Relaxed structures from a DFT study of vanadium (V, which isn't a vacancy) on Ti's site in SrTiO3 (I4/mcm)

They can include metastable forms and reference structures, such as a clean host or a free molecule. Learned potentials proposed many of the starting structures, and made any amorphous part.

A periodic cell (O78Sr26Ti25V, charge -1, net moment 2 μB), relaxed in HSE06:
130
Lattice="11.0356 -5.5178 0 8.2767 8.2767 3.913 -2.7588 2.759 11.7386" pbc="T T T"
O 8.313 -2.668 1.904
O 5.524 -0.071 1.914
O 11.038 -0.076 1.903
O 2.775 2.838 1.905
Sr 11.005 -2.758 1.98
Sr 2.72 0.003 1.968
Sr 8.233 0.001 1.974
Sr 5.486 2.753 1.966
O 9.583 -4.214 3.816
O 4.096 1.309 3.826
O 9.611 1.334 3.815
O 15.142 1.345 3.808
O 1.269 1.386 3.822
O 6.858 1.45 3.807
O 12.375 1.461 3.794
O 9.624 6.844 3.814
O 6.869 6.978 3.789
Ti 8.216 -2.761 3.942
O 4.213 -1.443 3.934
O 9.72 -1.429 3.935
O 6.97 -1.323 3.919
O 12.46 -1.298 3.92
Ti 5.45 0.004 3.928
Ti 11.015 -0.036 3.946
Ti 8.237 2.735 3.943
Ti 13.746 2.747 3.943
V 2.747 2.765 3.905
Ti 19.254 2.75 3.941
O 4.247 4.127 3.941
O 9.745 4.087 3.935
O 15.262 4.095 3.936
O 6.991 4.214 3.924
O 12.505 4.211 3.923
Ti 5.469 5.492 3.942
Ti 10.985 5.51 3.941
O 8.284 -2.841 5.814
O 5.544 0.087 5.818
O 11.064 0.092 5.818
O 8.284 2.678 5.821
O 13.804 2.674 5.815
O 5.546 5.614 5.826
O 11.06 5.607 5.82
O 8.27 8.181 5.814
Sr 11.024 -2.758 5.869
Sr 2.717 0.024 5.872
Sr 8.237 -0.004 5.874
Sr 13.77 -0.016 5.876
O 2.758 2.681 5.864
Sr 5.472 2.763 5.878
Sr 10.995 2.751 5.879
Sr 16.519 2.755 5.884
Sr 8.236 5.52 5.889
Sr 13.75 5.526 5.878
O 6.863 -1.441 7.724
O 9.623 -1.315 7.705
O 1.338 4.079 7.739
O 6.855 4.064 7.73
O 12.372 4.07 7.723
O 4.098 4.197 7.736
O 9.62 4.19 7.71
O 15.122 4.208 7.706
Ti 5.46 0 7.849
O 6.985 1.318 7.846
O 12.498 1.322 7.843
O 4.223 1.432 7.841
O 9.739 1.435 7.835
O 15.248 1.438 7.839
Ti 2.719 2.779 7.795
O 6.957 6.813 7.849
O 9.722 6.93 7.839
Ti 8.22 -2.76 7.855
Ti 10.975 0.002 7.857
O 1.454 1.312 7.858
Ti 8.216 2.761 7.856
Ti 13.734 2.762 7.856
Ti 10.973 5.517 7.855
Ti 5.494 5.557 7.854
Ti 8.264 8.332 7.85
O 8.309 -2.665 9.724
O 5.529 -0.085 9.729
O 11.042 -0.078 9.732
O 8.311 2.847 9.732
O 13.82 2.85 9.728
O 5.529 5.438 9.742
O 11.045 5.427 9.73
O 8.275 8.338 9.748
Sr 2.718 0.017 9.79
Sr 8.233 0.001 9.799
Sr -0.026 2.758 9.787
O 2.782 2.839 9.751
Sr 5.462 2.773 9.784
Sr 10.99 2.759 9.797
Sr 2.727 5.51 9.781
Sr 8.232 5.541 9.791
Sr 13.751 5.525 9.792
Sr 5.494 8.28 9.792
O 4.108 1.325 11.649
O 9.622 1.321 11.646
O 1.344 1.451 11.64
O 6.864 1.452 11.62
O 12.38 1.451 11.629
O 4.1 6.839 11.637
O 9.621 6.834 11.639
O 12.381 6.962 11.619
O 6.989 -1.308 11.746
Ti 2.704 2.764 11.736
O 6.986 4.204 11.748
O 12.505 4.203 11.748
O 6.856 6.96 11.65
O 6.983 9.719 11.748
O 9.745 -1.435 11.756
Ti 5.463 -0.003 11.769
Ti 10.977 -0.003 11.775
Ti 8.213 2.762 11.767
Ti 13.736 2.759 11.767
O 4.225 4.087 11.766
O 9.748 4.081 11.765
O 15.266 4.084 11.753
O 1.466 4.21 11.752
Ti 5.465 5.528 11.765
Ti 10.976 5.52 11.77
Ti 8.23 8.292 11.765
O 13.813 2.686 13.637
O 5.536 5.607 13.648
O 11.067 5.615 13.64
Sr 10.998 2.755 13.718
Sr 8.232 5.518 13.712
Sr 13.752 5.515 13.712
O 8.287 8.196 13.652
Sr 5.483 8.274 13.713

A periodic cell (O78Sr26Ti25V, net moment 1 μB), relaxed in HSE06:
130
Lattice="11.0356 -5.5178 0 8.2767 8.2767 3.913 -2.7588 2.759 11.7386" pbc="T T T"
O 8.331 -2.674 1.896
O 5.561 -0.081 1.894
O 11.078 -0.073 1.894
O 2.799 2.837 1.893
Sr 11.031 -2.76 1.974
Sr 2.748 0.005 1.969
Sr 8.265 -0.005 1.975
Sr 5.501 2.77 1.984
O 9.675 -4.173 3.803
O 4.155 1.34 3.803
O 9.669 1.347 3.806
O 1.394 1.411 3.799
O 6.918 1.412 3.792
O 12.421 1.425 3.798
O 15.17 1.353 3.795
O 6.907 6.947 3.791
O 9.676 6.869 3.805
Ti 8.249 -2.756 3.943
O 4.228 -1.412 3.922
O 9.736 -1.405 3.919
O 6.982 -1.349 3.915
O 12.483 -1.35 3.914
Ti 5.489 0.002 3.942
Ti 11.006 0.005 3.944
Ti 13.792 2.729 3.941
Ti 2.754 2.786 3.941
Ti 8.242 2.761 3.949
O 4.201 4.109 3.898
O 9.741 4.116 3.923
O 15.261 4.121 3.918
O 6.97 4.162 3.903
O 12.499 4.18 3.908
Ti 11.025 5.504 3.943
Ti 8.25 8.26 3.938
V 5.517 5.522 3.956
O 5.57 5.598 5.699
O 8.323 -2.837 5.812
O 5.574 0.088 5.808
O 11.087 0.088 5.811
O 2.804 2.682 5.804
O 8.319 2.682 5.806
O 13.838 2.689 5.807
O 11.097 5.606 5.808
O 8.322 8.201 5.803
Sr 11.033 -2.754 5.878
Sr 2.748 0.009 5.877
Sr 8.265 0.001 5.882
Sr 13.789 0.002 5.877
Sr 5.506 2.758 5.877
Sr 11.034 2.759 5.88
Sr 16.552 2.772 5.882
Sr 8.291 5.52 5.882
Sr 13.786 5.508 5.879
O 6.921 -1.409 7.716
O 9.68 -1.334 7.715
O 1.403 4.111 7.714
O 6.913 4.119 7.687
O 12.442 4.102 7.724
O 4.171 4.187 7.674
O 9.681 4.179 7.702
O 15.198 4.175 7.713
O 1.472 1.356 7.827
O 4.231 1.42 7.824
O 6.989 1.358 7.832
O 9.746 1.422 7.829
O 12.51 1.352 7.829
O 15.274 1.41 7.791
O 6.978 6.859 7.795
O 9.744 6.927 7.825
Ti 8.25 -2.756 7.856
Ti 5.488 -0.002 7.853
Ti 11.011 -0.001 7.854
Ti 2.738 2.766 7.854
Ti 8.254 2.759 7.856
Ti 13.773 2.757 7.856
Ti 5.509 5.519 7.897
Ti 11.013 5.517 7.856
Ti 8.264 8.296 7.851
O 8.332 -2.673 9.721
O 5.564 -0.072 9.72
O 11.092 -0.067 9.722
O 13.861 2.828 9.728
O 2.826 2.861 9.715
O 8.324 2.862 9.715
O 5.555 5.445 9.715
O 11.082 5.436 9.723
O 8.321 8.35 9.716
Sr 2.75 -0.003 9.8
Sr 8.264 -0.002 9.798
Sr 5.508 2.745 9.803
Sr -0.01 2.756 9.796
Sr 11.027 2.758 9.798
Sr 2.742 5.523 9.807
Sr 8.282 5.528 9.799
Sr 13.783 5.518 9.796
Sr 5.51 8.289 9.801
O 1.403 1.427 11.611
O 4.162 1.355 11.627
O 6.918 1.43 11.619
O 9.676 1.353 11.621
O 12.441 1.428 11.645
O 6.916 6.941 11.617
O 9.679 6.868 11.627
O 12.438 6.941 11.619
O 9.745 -1.403 11.735
O 6.987 -1.333 11.737
O 4.234 4.117 11.748
O 9.75 4.113 11.743
O 1.471 4.181 11.739
O 6.99 4.186 11.736
O 12.514 4.176 11.745
O 4.161 6.869 11.65
O 6.99 9.696 11.735
Ti 5.497 -0.006 11.768
Ti 11.004 -0.006 11.768
Ti 2.736 2.755 11.771
Ti 8.252 2.757 11.772
Ti 13.77 2.757 11.781
O 15.267 4.11 11.752
Ti 5.497 5.518 11.796
Ti 11.008 5.519 11.769
Ti 8.249 8.277 11.769
O 5.581 5.606 13.64
O 11.088 5.609 13.632
O 8.318 8.201 13.631
O 13.841 2.696 13.674
Sr 11.04 2.757 13.723
Sr 8.276 5.517 13.719
Sr 13.783 5.509 13.717
Sr 5.506 8.282 13.72

A periodic cell (O78Sr26Ti25V, charge +1), relaxed in HSE06:
130
Lattice="11.0356 -5.5178 0 8.2767 8.2767 3.913 -2.7588 2.759 11.7386" pbc="T T T"
O 8.328 -2.702 1.894
O 5.563 -0.054 1.893
O 11.081 -0.05 1.895
O 2.839 2.844 1.911
Sr 11.001 -2.758 1.953
Sr 2.744 -0.008 1.958
Sr 8.261 0.001 1.975
Sr 5.509 2.757 1.958
O 9.674 -4.179 3.821
O 15.292 1.266 3.804
O 1.394 1.432 3.812
O 4.17 1.377 3.816
O 6.92 1.435 3.812
O 9.689 1.354 3.823
O 12.471 1.413 3.807
O 6.914 6.921 3.802
O 9.676 6.868 3.818
Ti 8.245 -2.757 3.942
O 4.23 -1.394 3.902
O 9.766 -1.413 3.898
O 6.996 -1.33 3.895
O 12.547 -1.325 3.894
Ti 5.486 0.003 3.939
Ti 11.003 0.007 3.936
Ti 2.68 2.712 3.925
Ti 8.231 2.778 3.945
Ti 13.725 2.814 3.932
Ti 19.253 2.751 3.939
O 9.753 4.116 3.899
O 15.282 4.074 3.896
O 4.332 4.179 3.895
O 6.986 4.207 3.887
O 12.515 4.173 3.902
Ti 10.981 5.544 3.933
V 5.432 5.515 3.98
O 5.595 5.587 5.697
O 8.326 -2.807 5.81
O 5.573 0.069 5.808
O 11.092 0.066 5.81
O 2.828 2.725 5.791
O 8.322 2.717 5.806
O 13.871 2.683 5.79
O 11.092 5.588 5.803
O 8.318 8.217 5.81
Sr 11.007 -2.759 5.888
Sr 2.745 -0.015 5.888
Sr 8.263 0.003 5.879
Sr 13.726 0.003 5.909
Sr 5.506 2.726 5.896
Sr 11.007 2.763 5.887
Sr 16.533 2.793 5.893
Sr 8.273 5.512 5.871
Sr 13.779 5.536 5.894
O 6.919 -1.408 7.735
O 9.678 -1.334 7.728
O 1.4 4.112 7.733
O 6.909 4.12 7.704
O 12.443 4.108 7.718
O 4.17 4.19 7.686
O 9.677 4.187 7.726
O 15.196 4.187 7.727
O 1.473 1.358 7.796
O 4.227 1.416 7.811
O 6.984 1.361 7.811
O 9.741 1.424 7.81
O 12.505 1.355 7.814
O 15.281 1.41 7.78
Ti 2.726 2.758 7.844
Ti 11.002 5.516 7.85
O 6.98 6.853 7.791
O 9.75 6.942 7.807
Ti 8.243 -2.758 7.855
Ti 5.486 -0.007 7.852
Ti 10.996 0.001 7.854
Ti 8.242 2.759 7.855
Ti 13.767 2.758 7.855
Ti 5.486 5.503 7.911
Ti 8.221 8.247 7.85
O 8.335 -2.692 9.725
O 5.566 -0.052 9.722
O 11.077 -0.049 9.728
O 2.825 2.831 9.712
O 8.32 2.833 9.718
O 13.859 2.814 9.714
O 5.555 5.454 9.719
O 11.085 5.466 9.721
O 8.327 8.323 9.715
Sr 2.743 0.016 9.771
Sr 8.26 0 9.793
Sr 5.499 2.737 9.803
Sr -0.019 2.767 9.788
Sr 11.025 2.757 9.795
Sr 2.725 5.523 9.804
Sr 8.282 5.514 9.808
Sr 13.781 5.514 9.794
Sr 5.493 8.291 9.808
O 4.149 1.329 11.642
O 1.398 1.423 11.629
O 6.914 1.418 11.641
O 12.44 1.423 11.642
O 4.163 6.861 11.646
O 6.921 6.934 11.633
O 12.439 6.938 11.64
O 9.749 -1.403 11.748
O 6.988 -1.346 11.724
O 9.676 1.351 11.651
O 4.234 4.105 11.734
O 9.747 4.112 11.727
O 15.267 4.114 11.728
O 1.47 4.176 11.721
O 6.986 4.179 11.724
O 12.51 4.173 11.721
O 9.687 6.863 11.659
O 6.991 9.694 11.72
Ti 5.478 -0.001 11.761
Ti 10.996 -0.005 11.766
Ti 2.722 2.761 11.763
Ti 8.238 2.758 11.766
Ti 13.762 2.753 11.786
Ti 5.485 5.516 11.791
Ti 11.01 5.513 11.768
Ti 8.237 8.273 11.766
O 13.857 2.704 13.647
O 5.574 5.584 13.639
O 11.116 5.558 13.647
O 8.331 8.223 13.633
Sr 10.998 2.759 13.678
Sr 8.251 5.517 13.701
Sr 13.792 5.514 13.693
Sr 5.476 8.285 13.717

A periodic cell (O78Sr26Ti25V, charge -1, net moment 2 μB), relaxed in HSE06:
130
Lattice="11.0356 -5.5178 0 8.2767 8.2767 3.913 -2.7588 2.759 11.7386" pbc="T T T"
O 8.337 -2.659 1.895
O 5.558 -0.083 1.899
O 11.074 -0.086 1.895
O 2.804 2.835 1.892
Sr 11.035 -2.763 1.969
Sr 2.745 0.005 1.965
Sr 8.263 0.008 1.958
Sr 5.51 2.764 1.959
O 9.645 -4.196 3.8
O 4.125 1.307 3.806
O 9.647 1.315 3.811
O 1.361 1.426 3.8
O 6.888 1.438 3.791
O 15.119 1.352 3.815
O 12.391 1.453 3.784
O 9.648 6.851 3.803
O 6.899 6.987 3.809
Ti 8.246 -2.76 3.935
O 4.252 -1.437 3.929
O 9.761 -1.431 3.928
O 7.007 -1.323 3.916
O 12.506 -1.329 3.912
Ti 5.488 0.001 3.936
Ti 11.002 0 3.933
Ti 13.799 2.712 3.932
Ti 2.777 2.803 3.936
Ti 8.238 2.768 3.915
O 4.194 4.053 3.93
O 9.764 4.091 3.932
O 15.281 4.102 3.93
O 7.01 4.179 3.931
O 12.511 4.218 3.916
V 5.534 5.521 3.889
Ti 11.033 5.492 3.939
Ti 8.255 8.251 3.933
O 8.318 -2.845 5.806
O 5.579 0.095 5.809
O 11.101 0.09 5.808
O 2.789 2.667 5.821
O 8.319 2.672 5.819
O 13.82 2.689 5.815
O 11.088 5.617 5.814
O 8.322 8.199 5.814
Sr 11.037 -2.752 5.869
Sr 2.744 0.015 5.872
Sr 8.261 0.006 5.87
Sr 13.814 -0.001 5.856
Sr 16.554 2.742 5.865
Sr 5.514 2.791 5.862
Sr 11.028 2.754 5.869
Sr 8.275 5.521 5.879
Sr 13.783 5.506 5.871
O 5.572 5.6 5.878
O 6.894 -1.437 7.71
O 9.654 -1.311 7.697
O 1.376 4.08 7.718
O 6.899 4.074 7.745
O 12.407 4.084 7.722
O 4.128 4.198 7.732
O 9.656 4.201 7.702
O 15.17 4.204 7.697
Ti 8.247 -2.762 7.846
Ti 5.486 0.001 7.847
Ti 11.008 -0.003 7.844
O 1.496 1.324 7.849
O 7.019 1.323 7.845
O 12.532 1.327 7.837
O 4.258 1.443 7.828
O 9.779 1.439 7.828
O 15.279 1.447 7.843
Ti 2.739 2.769 7.847
Ti 8.25 2.756 7.839
Ti 13.766 2.757 7.848
Ti 5.507 5.54 7.777
O 9.765 6.951 7.833
Ti 8.275 8.309 7.847
Ti 11.008 5.517 7.85
O 7.01 6.846 7.856
O 8.33 -2.661 9.718
O 5.557 -0.087 9.719
O 11.079 -0.084 9.718
O 2.812 2.846 9.729
O 8.352 2.848 9.727
O 13.85 2.858 9.722
O 11.074 5.435 9.724
O 8.329 8.374 9.731
Sr 2.748 -0.001 9.798
Sr 8.264 -0.002 9.793
Sr -0.009 2.751 9.791
Sr 5.503 2.778 9.775
Sr 11.021 2.758 9.788
O 5.56 5.444 9.753
Sr 2.762 5.518 9.775
Sr 8.251 5.525 9.776
Sr 13.779 5.518 9.789
Sr 5.513 8.267 9.777
O 4.137 1.333 11.629
O 9.656 1.325 11.631
O 12.407 1.45 11.612
O 1.374 1.454 11.623
O 6.893 1.454 11.607
O 4.13 6.846 11.639
O 9.648 6.843 11.625
O 6.893 6.973 11.634
O 12.411 6.969 11.611
O 9.773 -1.426 11.741
O 7.011 -1.303 11.741
O 1.499 4.207 11.741
O 7.018 4.202 11.744
O 12.527 4.21 11.738
Ti 5.489 5.518 11.72
O 7.013 9.725 11.743
Ti 5.5 -0.01 11.764
Ti 11.009 -0.009 11.757
Ti 2.735 2.753 11.76
Ti 8.245 2.756 11.752
Ti 13.762 2.757 11.765
O 4.252 4.09 11.76
O 9.775 4.089 11.759
O 15.292 4.088 11.75
Ti 11.003 5.518 11.76
Ti 8.253 8.283 11.76
O 13.819 2.684 13.62
O 5.578 5.607 13.646
O 11.087 5.627 13.631
O 8.314 8.203 13.638
Sr 11.02 2.754 13.7
Sr 8.258 5.519 13.699
Sr 13.78 5.508 13.707
Sr 5.513 8.267 13.701
